At the r2SCAN+U level, FrV(PO4)2 [C2/m, #12] shows a mean Bader basin volume (Fr) of 41.1 Å³, a mean Bader basin volume (V) of 6.1 Å³, a mean Bader basin volume (P) of 2.9 Å³ and a mean Bader basin volume (O) of 15.9 Å³. According to r²SCAN, BaMg9In3 [C2/m] has a mean Bader basin volume (Ba) of 30.6 Å³, a mean Bader basin volume (Mg) of 14.2 Å³ and a mean Bader basin volume (In) of 52.3 Å³. At the r²SCAN level, CaMgIn2 [P4/mmm, #123] shows a mean Bader basin volume (Ca) of 15.6 Å³, a mean Bader basin volume (Mg) of 7.7 Å³ and a mean Bader basin volume (In) of 38.7 Å³. According to r²SCAN, K2MoO3(SeO3) [P2_1/c, #14] has a mean Bader basin volume (K) of 19.8 Å³, a mean Bader basin volume (Mo) of 9.3 Å³, a mean Bader basin volume (Se) of 15.9 Å³ and a mean Bader basin volume (O) of 16.5 Å³.